Relaxed structures from a DFT study of V on C's site at the intrinsic stacking fault on (111) in C (Fd-3m)

They can include metastable forms, forms that only their symmetry keeps from distorting, and reference structures, such as a clean host or a free molecule. Many lattices were held, and may come from another functional. Learned potentials proposed many of the starting structures, and made any amorphous part.

A periodic cell with the fault and a point defect at one site (263 C and 1 V atoms, charge +1), relaxed in r2SCAN:
264
Lattice="7.5537 -4.3611 0 0 8.7223 0 0 0 22.6721" pbc="T T T"
C 3.773 -2.178 1.525
C 6.287 -2.171 1.527
C 0.001 0 1.515
C 2.531 0.003 1.527
C 5.036 0 1.527
C 1.268 2.19 1.527
C 3.782 2.183 1.525
C 6.291 2.168 1.527
C 0.001 4.356 1.525
C 2.518 4.361 1.527
C 5.024 4.364 1.527
C 1.263 6.529 1.527
C 5.032 -2.905 2.039
C 1.26 -0.727 2.017
C 3.78 -0.727 2.043
C 6.294 -0.725 2.043
C 0.001 1.454 2.017
C 2.523 1.456 2.039
C 5.035 1.451 2.043
C 1.261 3.636 2.043
C 3.775 3.635 2.043
C 6.295 3.634 2.017
C 0 5.809 2.039
C 2.52 5.812 2.043
C 5.035 -2.907 3.579
C 1.261 -0.728 3.571
C 3.778 -0.727 3.582
C 6.295 -0.726 3.582
C 0 1.456 3.571
C 2.52 1.454 3.579
C 5.035 1.453 3.582
C 1.26 3.635 3.582
C 3.776 3.634 3.582
C 6.293 3.633 3.571
C 0 5.813 3.579
C 2.519 5.814 3.582
C 6.296 -3.635 4.085
C 2.519 -1.454 4.092
C 5.037 -1.454 4.094
C 1.259 0.726 4.085
C 3.777 0.727 4.094
C 6.295 0.727 4.094
C 0.001 2.908 4.092
C 2.518 2.907 4.094
C 5.036 2.907 4.092
C 1.26 5.088 4.094
C 3.777 5.088 4.094
C 0.001 7.269 4.085
C 6.296 -3.635 5.63
C 2.518 -1.454 5.633
C 5.036 -1.454 5.634
C 1.259 0.726 5.63
C 3.777 0.727 5.634
C 6.295 0.727 5.634
C 0 2.907 5.633
C 2.518 2.907 5.634
C 5.037 2.908 5.633
C 1.259 5.088 5.634
C 3.778 5.088 5.634
C 0 7.269 5.63
C 3.777 -2.181 6.147
C 6.295 -2.181 6.146
C 0 0 6.143
C 2.518 0 6.145
C 5.036 0 6.147
C 1.259 2.18 6.146
C 3.777 2.181 6.147
C 6.296 2.181 6.145
C 0 4.361 6.147
C 2.518 4.361 6.147
C 5.037 4.361 6.145
C 1.259 6.542 6.145
C 3.777 -2.18 7.687
C 6.295 -2.181 7.687
C 0 0 7.686
C 2.518 0 7.687
C 5.036 0 7.688
C 1.259 2.18 7.687
C 3.778 2.181 7.687
C 6.296 2.181 7.687
C 0 4.361 7.687
C 2.518 4.361 7.688
C 5.037 4.361 7.687
C 1.259 6.542 7.687
C 5.036 -2.908 8.2
C 1.259 -0.727 8.2
C 3.777 -0.727 8.2
C 6.295 -0.727 8.2
C 0 1.453 8.2
C 2.518 1.454 8.2
C 5.036 1.454 8.2
C 1.259 3.634 8.2
C 3.777 3.634 8.2
C 6.295 3.634 8.2
C 0 5.815 8.2
C 2.518 5.815 8.2
C 5.036 -2.908 9.74
C 1.259 -0.727 9.739
C 3.777 -0.727 9.74
C 6.295 -0.727 9.74
C 0 1.453 9.739
C 2.518 1.454 9.74
C 5.036 1.454 9.74
C 1.259 3.634 9.74
C 3.778 3.634 9.74
C 6.295 3.634 9.739
C 0 5.815 9.74
C 2.518 5.815 9.74
C 6.295 -3.634 10.257
C 2.518 -1.454 10.257
C 5.036 -1.454 10.257
C 1.259 0.727 10.257
C 3.777 0.727 10.257
C 6.295 0.727 10.257
C 0.001 2.907 10.257
C 2.518 2.907 10.257
C 5.036 2.907 10.257
C 1.259 5.088 10.257
C 3.777 5.088 10.257
C 0 7.269 10.257
C 6.295 -3.634 11.819
C 2.518 -1.454 11.819
C 5.036 -1.454 11.819
C 1.259 0.727 11.819
C 3.777 0.727 11.819
C 6.295 0.727 11.819
C 0.001 2.907 11.819
C 2.518 2.908 11.819
C 5.036 2.908 11.819
C 1.259 5.088 11.819
C 3.777 5.088 11.819
C 0.001 7.269 11.819
C 5.036 -2.907 12.34
C 1.259 -0.727 12.34
C 3.777 -0.727 12.34
C 6.295 -0.727 12.34
C 0 1.454 12.34
C 2.518 1.454 12.34
C 5.036 1.454 12.34
C 1.259 3.634 12.34
C 3.777 3.634 12.34
C 6.295 3.634 12.34
C 0.001 5.815 12.34
C 2.518 5.815 12.34
C 5.036 -2.907 13.903
C 1.259 -0.726 13.902
C 3.777 -0.727 13.903
C 6.295 -0.727 13.903
C 0.001 1.454 13.903
C 2.518 1.454 13.903
C 5.036 1.454 13.903
C 1.259 3.634 13.903
C 3.777 3.635 13.902
C 6.296 3.635 13.902
C 0.001 5.815 13.903
C 2.518 5.815 13.902
C 6.296 -3.634 14.42
C 2.518 -1.453 14.419
C 5.036 -1.453 14.42
C 1.259 0.727 14.42
C 3.777 0.727 14.42
C 6.295 0.727 14.42
C 0 2.907 14.419
C 2.518 2.908 14.42
C 5.037 2.908 14.419
C 1.259 5.088 14.42
C 3.777 5.088 14.42
C 0.001 7.269 14.42
C 6.295 -3.634 15.96
C 2.518 -1.453 15.958
C 5.036 -1.453 15.959
C 1.259 0.727 15.96
C 3.778 0.727 15.959
C 6.295 0.727 15.959
C 0.001 2.907 15.958
C 2.519 2.908 15.959
C 5.037 2.908 15.958
C 1.259 5.088 15.959
C 3.777 5.088 15.959
C 0 7.269 15.96
C 3.776 -2.179 16.471
C 6.295 -2.181 16.472
C 0.001 0 16.475
C 2.518 0 16.472
C 5.036 0 16.472
C 1.259 2.18 16.472
C 3.779 2.182 16.471
C 6.296 2.181 16.472
C 0.001 4.359 16.471
C 2.518 4.361 16.472
C 5.037 4.362 16.472
C 1.259 6.542 16.472
C 3.773 -2.178 18.009
C 6.293 -2.179 18.014
C 0.001 0 18.019
C 2.52 0.002 18.014
C 5.036 0 18.013
C 1.262 2.182 18.014
C 3.782 2.184 18.009
C 6.296 2.178 18.014
C 0.001 4.356 18.01
C 2.518 4.361 18.013
C 5.035 4.363 18.014
C 1.259 6.54 18.014
C 5.029 -2.903 18.521
C 1.26 -0.727 18.528
C 3.776 -0.725 18.526
C 6.294 -0.728 18.526
C 0.001 1.454 18.528
C 2.526 1.459 18.521
C 5.038 1.454 18.526
C 1.261 3.633 18.526
C 3.778 3.636 18.526
C 6.295 3.634 18.528
C 0.001 5.806 18.521
C 2.516 5.815 18.526
C 5.007 -2.89 20.056
C 1.277 -0.737 20.075
C 3.777 -0.722 20.068
C 6.291 -0.729 20.068
C 0.001 1.474 20.075
C 2.548 1.471 20.056
C 5.041 1.451 20.068
C 1.264 3.632 20.068
C 3.777 3.639 20.068
C 6.278 3.624 20.075
C 0.001 5.781 20.056
C 2.514 5.812 20.068
C 6.252 -3.609 20.571
C 2.525 -1.457 20.59
C 5.027 -1.442 20.586
C 3.792 0.73 20.586
C 6.29 0.713 20.586
C 1.303 0.752 20.571
C 0.001 2.915 20.59
C 2.528 2.919 20.586
C 5.03 2.904 20.59
C 1.264 5.074 20.586
C 3.763 5.091 20.586
C 0.001 7.219 20.571
C 6.036 -3.484 22.129
C 2.518 -1.454 22.131
C 5.007 -1.418 22.135
V 0.001 0 22.114
C 3.823 0.735 22.135
C 6.279 0.683 22.135
C 1.519 0.877 22.129
C 0.001 2.907 22.131
C 2.548 2.943 22.135
C 5.036 2.908 22.131
C 1.276 5.044 22.135
C 3.732 5.096 22.135
C 0.001 6.969 22.129
C 3.765 -2.173 22.652
C 6.25 -2.126 22.66
C 2.588 0.012 22.66
C 5.036 0 22.652
C 6.271 2.114 22.66
C 1.305 2.235 22.66
C 3.79 2.188 22.652
C 0.001 4.346 22.652
C 2.519 4.361 22.652
C 4.967 4.374 22.66
C 1.284 6.475 22.66

A periodic cell with the fault and a point defect at one site (263 C and 1 V atoms, charge +1), relaxed in r2SCAN:
264
Lattice="7.5537 -4.3611 0 0 8.7223 0 0 0 22.6721" pbc="T T T"
V 7.116 4.108 0.153
C 3.781 -2.171 1.518
C 6.296 -2.171 1.524
C 2.534 0.005 1.529
C 5.043 0.006 1.518
C 1.271 2.192 1.529
C 3.787 2.186 1.518
C 6.316 2.171 1.527
C 0.01 4.36 1.517
C 2.527 4.363 1.518
C 5.039 4.384 1.527
C 1.269 6.538 1.523
C 0.091 0.052 1.805
C 5.042 -2.893 2.039
C 3.789 -0.72 2.039
C 6.303 -0.719 2.038
C 2.53 1.46 2.04
C 5.043 1.459 2.037
C 1.271 3.641 2.039
C 3.785 3.638 2.037
C 0.017 5.812 2.04
C 2.529 5.818 2.037
C 1.31 -0.731 2.1
C 0.022 1.499 2.1
C 6.303 3.639 2.089
C 5.046 -2.898 3.587
C 1.299 -0.735 3.628
C 3.792 -0.721 3.587
C 6.306 -0.717 3.586
C 0.013 1.491 3.628
C 2.533 1.462 3.586
C 5.049 1.461 3.584
C 1.272 3.644 3.587
C 3.79 3.641 3.584
C 6.304 3.639 3.62
C 0.014 5.818 3.587
C 2.532 5.819 3.586
C 6.305 -3.618 4.113
C 2.544 -1.455 4.12
C 5.049 -1.445 4.1
C 1.279 0.738 4.116
C 3.79 0.733 4.098
C 6.306 0.734 4.098
C 0.013 2.93 4.12
C 2.53 2.915 4.098
C 5.043 2.911 4.108
C 1.273 5.094 4.1
C 3.789 5.093 4.098
C 0.02 7.269 4.113
C 6.304 -3.626 5.649
C 5.047 -1.448 5.642
C 1.274 0.735 5.649
C 3.789 0.733 5.641
C 6.305 0.733 5.641
C 2.529 2.914 5.641
C 5.044 2.912 5.646
C 1.271 5.094 5.642
C 3.788 5.093 5.641
C 0.012 7.271 5.649
C 2.537 -1.452 5.652
C 0.011 2.922 5.652
C 3.791 -2.177 6.159
C 6.305 -2.172 6.159
C 0.011 0.006 6.157
C 2.532 0.005 6.158
C 5.046 0.006 6.154
C 1.27 2.189 6.158
C 3.786 2.185 6.155
C 6.304 2.185 6.157
C 0.011 4.371 6.159
C 2.529 4.367 6.154
C 5.045 4.366 6.157
C 1.272 6.545 6.159
C 3.787 -2.177 7.696
C 6.303 -2.175 7.696
C 0.008 0.004 7.695
C 2.528 0.004 7.695
C 5.044 0.005 7.694
C 1.268 2.186 7.695
C 3.785 2.185 7.694
C 6.302 2.184 7.695
C 0.008 4.368 7.696
C 2.526 4.366 7.694
C 5.043 4.365 7.695
C 1.268 6.545 7.696
C 5.044 -2.904 8.208
C 1.267 -0.723 8.207
C 3.785 -0.723 8.207
C 6.302 -0.722 8.207
C 0.008 1.458 8.207
C 2.526 1.458 8.207
C 5.043 1.457 8.207
C 1.267 3.639 8.207
C 3.784 3.638 8.207
C 6.302 3.638 8.207
C 0.008 5.82 8.208
C 2.526 5.818 8.207
C 5.042 -2.905 9.744
C 1.265 -0.724 9.743
C 3.783 -0.724 9.744
C 6.3 -0.723 9.744
C 0.006 1.457 9.743
C 2.523 1.457 9.744
C 5.041 1.457 9.744
C 1.265 3.638 9.744
C 3.782 3.637 9.743
C 6.3 3.637 9.743
C 0.005 5.818 9.744
C 2.524 5.818 9.744
C 6.3 -3.632 10.26
C 2.523 -1.451 10.259
C 5.041 -1.451 10.26
C 1.264 0.73 10.259
C 3.782 0.73 10.26
C 6.299 0.73 10.26
C 0.005 2.91 10.259
C 2.523 2.91 10.26
C 5.04 2.91 10.259
C 1.264 5.091 10.26
C 3.782 5.09 10.26
C 0.005 7.272 10.26
C 6.297 -3.633 11.819
C 2.52 -1.453 11.819
C 5.038 -1.452 11.819
C 1.261 0.728 11.819
C 3.779 0.728 11.819
C 6.297 0.728 11.819
C 0.002 2.909 11.819
C 2.52 2.909 11.819
C 5.037 2.909 11.819
C 1.261 5.089 11.819
C 3.779 5.089 11.819
C 0.002 7.27 11.819
C 5.037 -2.907 12.339
C 1.26 -0.726 12.339
C 3.778 -0.726 12.339
C 6.296 -0.726 12.339
C 0.001 1.454 12.339
C 2.519 1.454 12.339
C 5.037 1.454 12.339
C 1.26 3.635 12.339
C 3.778 3.635 12.339
C 6.296 3.635 12.339
C 0.001 5.816 12.339
C 2.519 5.816 12.339
C 7.552 -2.909 13.898
C 3.775 -0.727 13.898
C 6.293 -0.728 13.898
C 2.516 1.453 13.899
C 5.034 1.453 13.898
C 7.552 1.453 13.898
C 1.258 3.633 13.898
C 3.775 3.633 13.898
C 6.293 3.634 13.899
C 2.516 5.814 13.898
C 5.034 5.814 13.898
C 1.257 7.995 13.898
C 5.033 -1.454 14.414
C 7.552 -1.456 14.413
C 1.256 0.726 14.414
C 3.774 0.726 14.415
C 6.292 0.726 14.414
C 2.516 2.906 14.415
C 5.033 2.906 14.414
C 7.551 2.906 14.415
C 1.257 5.086 14.414
C 3.774 5.087 14.414
C 6.292 5.087 14.415
C 2.515 7.268 14.413
C 5.03 -1.456 15.949
C 7.549 -1.458 15.947
C 6.29 0.723 15.95
C 1.255 5.084 15.949
C 3.771 5.086 15.95
C 2.512 7.267 15.947
C 1.254 0.724 15.951
C 3.772 0.725 15.951
C 2.513 2.904 15.951
C 5.03 2.904 15.951
C 7.549 2.905 15.951
C 6.29 5.085 15.951
C 6.289 -2.183 16.46
C 2.512 -0.002 16.462
C 5.03 -0.003 16.463
C 7.549 -0.008 16.458
C 1.254 2.177 16.462
C 3.771 2.177 16.464
C 6.288 2.177 16.462
C 2.513 4.358 16.463
C 5.029 4.357 16.462
C 7.548 4.358 16.464
C 1.254 6.538 16.46
C 3.768 6.541 16.458
C 6.285 -2.184 17.996
C 2.51 -0.003 18.001
C 5.027 -0.004 18.002
C 7.547 -0.013 17.991
C 1.253 2.175 18.001
C 3.769 2.175 18.005
C 6.286 2.172 17.999
C 2.51 4.356 18.002
C 5.025 4.358 17.999
C 7.548 4.357 18.003
C 1.252 6.534 17.996
C 3.762 6.542 17.991
C 7.546 -2.909 18.512
C 3.766 -0.728 18.513
C 6.286 -0.733 18.511
C 2.509 1.448 18.518
C 5.027 1.448 18.516
C 7.547 1.433 18.495
C 1.253 3.625 18.513
C 3.768 3.629 18.516
C 6.286 3.629 18.512
C 2.508 5.81 18.511
C 5.015 5.819 18.495
C 1.254 7.99 18.512
C 7.544 -2.905 20.05
C 7.548 1.417 20.016
C 5.002 5.828 20.016
C 1.256 7.985 20.05
C 3.765 -0.726 20.056
C 6.285 -0.734 20.053
C 2.504 1.445 20.061
C 5.025 1.446 20.058
C 1.254 3.623 20.056
C 3.765 3.628 20.058
C 6.282 3.627 20.052
C 2.507 5.809 20.053
C 6.257 -3.605 20.517
C 0.007 7.22 20.517
C 7.547 -1.457 20.573
C 5.019 -1.446 20.565
C 1.237 0.714 20.584
C 3.762 0.724 20.578
C 6.286 0.713 20.562
C 2.508 2.896 20.578
C 5.027 2.902 20.566
C 1.258 5.069 20.565
C 3.761 5.087 20.562
C 2.513 7.264 20.573
C 6.117 -3.44 21.982
C 0.079 7.017 21.982
C 7.55 -1.45 22.121
C 5.008 -1.415 22.121
C 1.252 0.722 22.128
C 3.766 0.729 22.127
C 6.288 0.697 22.112
C 2.515 2.896 22.127
C 5.028 2.902 22.103
C 1.28 5.044 22.121
C 3.748 5.096 22.112
C 2.52 7.263 22.121
C 3.77 -2.171 22.64
C 6.264 -2.118 22.629
C 2.5 -0.006 22.649
C 5.018 0.011 22.64
C 6.294 2.133 22.623
C 1.245 2.167 22.649
C 3.77 2.176 22.642
C 0.006 4.35 22.64
C 2.519 4.339 22.64
C 4.994 4.383 22.623
C 1.298 6.483 22.629

A periodic cell with the fault and a point defect at one site (263 C and 1 V atoms, charge +1), relaxed in r2SCAN:
264
Lattice="7.5537 -4.3611 0 0 8.7223 0 0 0 22.6721" pbc="T T T"
C 3.774 -2.177 1.519
C 6.287 -2.175 1.527
C 2.528 0.007 1.527
C 5.038 0.001 1.521
C 1.27 2.186 1.527
C 3.783 2.184 1.519
C 6.298 2.171 1.527
C 0.002 4.357 1.519
C 2.52 4.362 1.521
C 5.029 4.368 1.527
C 1.259 6.533 1.527
C 0.002 0.001 1.787
C 5.032 -2.903 2.039
C 3.781 -0.725 2.039
C 6.295 -0.724 2.039
C 2.525 1.458 2.039
C 5.037 1.453 2.039
C 1.262 3.637 2.039
C 3.777 3.636 2.039
C 0.002 5.81 2.039
C 2.52 5.814 2.039
C 1.281 -0.737 2.083
C 0.002 1.479 2.083
C 6.276 3.624 2.083
C 5.035 -2.905 3.585
C 1.279 -0.736 3.617
C 3.781 -0.726 3.586
C 6.296 -0.724 3.585
C 0.002 1.476 3.617
C 2.522 1.456 3.585
C 5.036 1.453 3.585
C 1.261 3.637 3.586
C 3.777 3.635 3.585
C 6.278 3.625 3.617
C 0.002 5.813 3.585
C 2.521 5.815 3.585
C 6.291 -3.63 4.109
C 2.53 -1.458 4.113
C 5.038 -1.451 4.098
C 1.266 0.731 4.109
C 3.779 0.727 4.098
C 6.295 0.728 4.098
C 0.002 2.92 4.113
C 2.519 2.91 4.098
C 5.028 2.903 4.113
C 1.262 5.089 4.098
C 3.778 5.088 4.098
C 0.002 7.264 4.109
C 6.294 -3.632 5.645
C 2.525 -1.456 5.648
C 5.038 -1.452 5.64
C 1.263 0.729 5.645
C 3.779 0.728 5.64
C 6.296 0.728 5.64
C 0.002 2.915 5.648
C 2.519 2.909 5.64
C 5.032 2.906 5.648
C 1.261 5.089 5.64
C 3.779 5.089 5.64
C 0.002 7.267 5.646
C 3.781 -2.181 6.157
C 6.296 -2.177 6.156
C 0.002 0.001 6.154
C 2.522 0 6.156
C 5.038 0.001 6.153
C 1.261 2.184 6.156
C 3.776 2.18 6.157
C 6.295 2.18 6.156
C 0.002 4.365 6.156
C 2.52 4.362 6.153
C 5.036 4.362 6.156
C 1.262 6.542 6.156
C 3.78 -2.18 7.694
C 6.297 -2.179 7.694
C 0.002 0.001 7.693
C 2.521 0.001 7.694
C 5.038 0.001 7.693
C 1.261 2.182 7.694
C 3.778 2.181 7.694
C 6.296 2.181 7.694
C 0.002 4.364 7.694
C 2.52 4.362 7.693
C 5.037 4.362 7.694
C 1.262 6.542 7.694
C 5.038 -2.906 8.207
C 1.261 -0.726 8.205
C 3.78 -0.726 8.206
C 6.297 -0.725 8.206
C 0.002 1.455 8.205
C 2.52 1.455 8.207
C 5.037 1.454 8.206
C 1.261 3.636 8.206
C 3.778 3.635 8.206
C 6.297 3.635 8.205
C 0.002 5.816 8.207
C 2.521 5.816 8.206
C 5.038 -2.907 9.743
C 1.261 -0.726 9.742
C 3.779 -0.726 9.743
C 6.297 -0.726 9.742
C 0.002 1.455 9.742
C 2.52 1.455 9.743
C 5.038 1.454 9.743
C 1.261 3.636 9.742
C 3.779 3.635 9.743
C 6.297 3.635 9.742
C 0.002 5.816 9.743
C 2.52 5.816 9.743
C 6.297 -3.633 10.259
C 2.52 -1.453 10.259
C 5.038 -1.453 10.259
C 1.261 0.728 10.259
C 3.779 0.728 10.259
C 6.297 0.728 10.259
C 0.002 2.909 10.258
C 2.52 2.908 10.259
C 5.038 2.908 10.259
C 1.261 5.089 10.259
C 3.779 5.089 10.259
C 0.002 7.27 10.259
C 6.297 -3.634 11.818
C 2.52 -1.453 11.818
C 5.038 -1.453 11.818
C 1.261 0.728 11.818
C 3.779 0.728 11.819
C 6.297 0.728 11.819
C 0.002 2.908 11.818
C 2.52 2.908 11.819
C 5.038 2.908 11.819
C 1.261 5.089 11.819
C 3.779 5.089 11.819
C 0.002 7.27 11.818
C 5.038 -2.907 12.339
C 1.261 -0.726 12.338
C 3.779 -0.726 12.339
C 6.297 -0.726 12.338
C 0.002 1.455 12.338
C 2.52 1.454 12.339
C 5.038 1.454 12.338
C 1.261 3.635 12.339
C 3.779 3.635 12.338
C 6.297 3.635 12.339
C 0.002 5.816 12.339
C 2.52 5.816 12.338
C 5.038 -2.907 13.898
C 1.261 -0.726 13.898
C 3.779 -0.726 13.898
C 6.297 -0.726 13.898
C 0.003 1.454 13.898
C 2.52 1.454 13.898
C 5.038 1.454 13.898
C 1.261 3.635 13.898
C 3.78 3.635 13.898
C 6.298 3.635 13.898
C 0.003 5.816 13.898
C 2.52 5.816 13.898
C 6.298 -3.634 14.415
C 2.52 -1.453 14.413
C 5.038 -1.453 14.414
C 1.261 0.727 14.415
C 3.78 0.728 14.414
C 6.297 0.727 14.414
C 0.003 2.908 14.413
C 2.521 2.908 14.414
C 5.039 2.908 14.413
C 1.262 5.089 14.414
C 3.779 5.089 14.414
C 0.003 7.27 14.415
C 2.519 -1.452 15.949
C 0.002 2.907 15.949
C 5.039 2.909 15.949
C 6.297 -3.633 15.952
C 5.038 -1.453 15.95
C 1.261 0.728 15.952
C 3.78 0.728 15.95
C 6.297 0.727 15.95
C 2.521 2.909 15.95
C 1.261 5.088 15.95
C 3.779 5.089 15.95
C 0.003 7.269 15.952
C 3.777 -2.178 16.46
C 6.297 -2.18 16.462
C 0.003 0.001 16.465
C 2.521 0.001 16.462
C 5.038 0.001 16.463
C 1.262 2.182 16.462
C 3.782 2.183 16.46
C 6.297 2.181 16.462
C 0.003 4.359 16.46
C 2.52 4.362 16.463
C 5.038 4.362 16.462
C 1.262 6.542 16.462
C 3.774 -2.176 17.996
C 6.295 -2.178 18
C 0.003 0.001 18.005
C 2.523 0.002 18
C 5.038 0.001 18.002
C 1.264 2.183 18
C 3.785 2.185 17.996
C 6.297 2.179 18
C 0.003 4.356 17.996
C 2.521 4.362 18.002
C 5.036 4.364 18
C 1.261 6.54 18
C 5.028 -2.901 18.502
C 1.263 -0.727 18.514
C 3.778 -0.724 18.514
C 6.297 -0.727 18.514
C 0.002 1.457 18.514
C 2.53 1.46 18.502
C 5.04 1.455 18.514
C 1.262 3.634 18.514
C 3.78 3.637 18.514
C 6.295 3.634 18.514
C 0.002 5.805 18.502
C 2.519 5.816 18.514
C 5.017 -2.894 20.03
C 2.541 1.467 20.03
C 0.002 5.792 20.03
C 1.269 -0.731 20.054
C 3.779 -0.722 20.056
C 6.294 -0.728 20.056
C 0.002 1.464 20.054
C 5.041 1.453 20.056
C 1.264 3.633 20.056
C 3.779 3.639 20.056
C 6.289 3.63 20.054
C 2.517 5.814 20.056
C 6.268 -3.617 20.54
C 1.29 0.744 20.541
C 0.002 7.237 20.54
C 2.522 -1.454 20.574
C 5.032 -1.447 20.57
C 3.787 0.73 20.57
C 6.295 0.719 20.57
C 0.002 2.911 20.574
C 2.527 2.914 20.57
C 5.035 2.907 20.574
C 1.263 5.081 20.57
C 3.771 5.092 20.57
C 6.093 -3.515 22.036
C 1.465 0.846 22.036
C 0.002 7.034 22.036
C 2.523 -1.455 22.118
C 5.017 -1.428 22.123
C 3.81 0.733 22.123
C 6.286 0.698 22.123
C 0.002 2.913 22.118
C 2.54 2.933 22.123
C 5.034 2.906 22.118
C 1.272 5.059 22.123
C 3.747 5.095 22.123
C 3.772 -2.175 22.643
C 6.269 -2.145 22.638
C 2.564 0.008 22.639
C 5.038 0.001 22.642
C 6.281 2.14 22.638
C 1.289 2.216 22.638
C 3.786 2.186 22.643
C 0.002 4.354 22.643
C 2.52 4.362 22.642
C 4.994 4.369 22.638
C 1.277 6.501 22.639
V 0.002 0.001 22.661
